According to MS-B86bl, a neutral Sb vacancy defect (VSb) (site 2 of 2) in ordered Cs0.5K0.5MgSb (space group P4mm) (pure-element reservoirs, 24-atom supercell) (remark: doubtful: it includes the strain energy of another functional's geometry) has a formation energy of 3.20 eV.
According to PET-MAD-S 1.6 (machine-learned potential), a neutral Pd antisite on the Ga site (PdGa) in ordered PdGa0.25Al0.75 (space group R3) (pure-element reservoirs, 32-atom supercell) has a formation energy of 0.95 eV.